[r2SCAN+rVV10 with HSE06 band edges] cristobalite-like GeSe₂ (I-42d), erbium on the germanium site (remark: this method missed its lab check; 4f levels left out): transition level above valence band (+1/-1) = 0.54 eV, transition level below conduction band (+1/-1) = 1.84 eV
[HSE06//r2SCAN+rVV10] initially bare 4H-SiC(11-20) slab + 18.6 F nm⁻², simulation cell with a 1.07 nm² cross-section parallel to the surface (remark: a rebuilt layer, which a real surface needn't reach; r2SCAN+rVV10 missed its lab check on level shifts): shift of the vacuum level from the unmodified surface (against the potential deep in the slab) = 1.78 eV
[hybrid DFT (HSE06)] diamond cubic Si (Fd-3m), Ga on Si's site next to Pt on Si's site, charge 0, spin 1/2, about Cs symmetry, nucleus: Pt with 3 Si at 2.33 to 2.35 Å and 1 Ga at 2.50 Å, part of the defect and with the most spin (remark: transition-metal guests' couplings missed their lab check; much of the isotropic part may be the PAW potential's error; the orbital term is left out, and may be large): isotropic ¹⁹⁵Pt hyperfine coupling a = -345 MHz
[ωB97X-D3(BJ)] abstraction TS for CrO2Cl2(g) + CH3(g) → CrO2Cl(g) + CH3Cl(g), doublet PES: Cr-Cl distance (breaking bond) = 2.11 Å, Cr-Cl Mayer bond order (breaking bond) = 0.99, C-Cl distance (forming bond) = 2.73 Å, C-Cl Mayer bond order (forming bond) = 0.12
[rev-vdW-DF2] monoclinic ZrO2(-111) hydroxylated to 4.5 bridging OH nm⁻², ordered monolayer of the silanetriol C8H20O3Si (O-H* + R-Si(OH)3 → O-Si(OH)2R* + H2O, R = octyl), 4.51 molecules/nm², 2 per cell (remark: this kind of calculation missed its lab check; such changes were mostly too negative; the silanes aren't cross-linked; includes a rearrangement of the surface): change in work function on coating (the step in the vacuum level, with no band bending) = 0.00 eV
[DFT (r2SCAN)] additional Y atom in porous low-k organosilicate (SiCOH) containing two CH3 groups for every three Si, q = 0, ensemble mean over amorphous models, lowest-energy site in each (remark: this method missed its lab check; the glass is a bond-switching model): distance from Y to its nearest atom = 2.07 Å
[binary-encounter-Bethe (BEB) theory on G0W0 levels//ωB97X-D3(BJ)] gaseous GaMe(NEt2), name: (diethylamido)(methyl)gallium (remark: this method missed its lab check): peak total electron-impact ionization cross section = 21.3 Å²
[r2SCAN ΔSCF on r2SCAN+rVV10 geometries] (101) face of alpha-cristobalite SiO2 carrying 4.9 hydroxyls per square nanometre as single silanols, C atom (in a molecule with no bond to the surface; bonded to 2 H, C and Ru) of intact adsorbed RuCpEt(CO)2, adsorbate coverage of 0.61 per nm² (remark: not checked against measurements): core-level C 1s binding-energy shift (relative to C bonded to 2 H, C and Ru in gaseous RuCpEt(CO)2) = 0.24 eV, initial-state part of the C 1s shift (relative to C bonded to 2 H, C and Ru in gaseous RuCpEt(CO)2) = 0.79 eV, final-state (screening) part of the C 1s shift (relative to C bonded to 2 H, C and Ru in gaseous RuCpEt(CO)2) = -0.55 eV
[r2SCAN on HSE06 geometries] beta-gallium(III) oxide (C2/m), H_{i}–Zn_{Ga}, charge +1, spin 1/2, on the Ga site with 4 O at a mean 1.84 Å, about C1 symmetry, nucleus: Ga with 6 O at 1.92 to 2.06 Å, 2.04 Å from the atom with the most spin: net spin on the atom (in its Voronoi cell) = -0.006 electrons
[HSE06 on r2SCAN geometries] amorphous Ga-Zn-O with Ga:Zn = 1:5, O atom (bonded to 4 Zn; 2.87 Å from the defect) at an O vacancy (charge 0; the missing O was bonded to 4 Zn; nearest metals Zn at 1.6 Å, Zn at 1.7 Å, Zn at 1.7 Å, Zn at 2.0 Å and Zn at 3.1 Å) (remark: such values missed their lab check; a learned potential made the glass): quadrupole coupling C_Q of ¹⁷O = 2.69 MHz
[r2SCAN on r2SCAN+rVV10 geometries] pristine tantalum (110) substrate, surface Ta atom (bonded to H and 10 Ta; level with the adsorbate-free surface's top heavy atom; one of 2 alike) beside reacted OH (split into O (on Ta) and H (on Ta)), adsorbate coverage of 0.81 per nm² (remark: other products may be lower): Bader charge of Ta (ground state) = 0.05 e, Bader charge of Ta (with the core hole, counting its charge) = -0.63 e, range of the initial-state Ta 4f7/2 shifts over the like atoms (highest less lowest) = 0.05 eV
[DFT (r2SCAN)] amorphous Ga-Zn-O with Ga:Zn = 1:1, O atom (bonded to 2 Ga and 1 Zn; 2.84 Å from the defect) at an O vacancy (charge 0; the missing O was bonded to 2 Ga and 1 Zn; nearest metals Ga at 1.5 Å, Ga at 1.6 Å, Zn at 2.3 Å, Zn at 3.3 Å and Ga at 3.6 Å) (remark: not checked against measurements; a learned potential made the glass; with the core hole its sign may differ): initial-state O 1s binding-energy shift (relative to its element's mean in the defect-free film) = -0.53 eV, initial-state O 1s binding-energy shift (relative to the same atom without the defect) = -0.02 eV
[RPBE//r2SCAN+rVV10] CuCl(110), ligand transfer Cl* + Ga(CH3)3 → CH3* + GaCl(CH3)2, which hands CH3 to a top Cu atom (originally bonded to 3 Cl), 1.60 nm² cell (remark: not checked against measurements; the whole slab distorted, so it may not be the real surface): adsorption energy before reaction (negative if bound) = 0.42 eV, reaction energy (from the separated reactants to the separated products, in the surface's lowest form found) = 0.13 eV
[PBEsol on r2SCAN geometries] Mo(110)/m-HfO2(010)/Mo(110) (+5.6 O/nm²), Y on Hf's site (3.0 Å into the monoclinic HfO2(010) from the electrode's outer plane; nearest its centre are Y at 0.0 Å, O at 2.2 Å and O at 2.2 Å) in a stack (remark: atoms' shifts narrowly missed their lab check; one small model of the interface; atoms move off their sites): initial-state Hf 4f binding-energy shift caused by the defect (one atom 3.5 Å from the defect's centre, the highest in value of 3 sorts there) = 0.04 eV, initial-state O 1s binding-energy shift caused by the defect (one atom 3.5 Å from the defect's centre) = -0.12 eV, initial-state Mo 3d binding-energy shift caused by the defect (one atom 3.6 Å from the defect's centre) = -0.20 eV
[DFT (r2SCAN)] amorphous phase of In-Ga-Zn-O with 1:2:1 cation stoichiometry, Ga atom (bonded to 4 O; 3.09 Å from the defect) at interstitial H (charge +1; as a hydroxyl; nearest metals Ga at 2.5 Å, Zn at 2.5 Å, Zn at 2.6 Å, In at 2.8 Å and Ga at 3.0 Å) (remark: such values missed their lab check; a learned potential made the glass): quadrupole coupling C_Q of ⁷¹Ga = -14.0 MHz, field-gradient asymmetry η = 0.10
[DD-r2SCAN] rutile tin dioxide (P4_2/mnm), Mn_{Sn} defect, overall spin moment 4 μB when the defect charge is +1, 3 μB when it is 0 (remark: from an extrapolated curve; such values missed their lab check): relaxation energy (charge +1, from the geometry of charge 0) = 1.11 eV, Huang Rhys factor (charge +1, from the geometry of charge 0) = 32